MoSi2-type Au2Al (I4/mmm), at 4 GPa
functional: PBEsol
lowest optical phonon at the zone centre (negative if imaginary): 99.00 cm⁻¹

Hf3InN4 (Pm-3m)
functional: PBE
lowest optical phonon at the zone centre (negative if imaginary): 117.3 cm⁻¹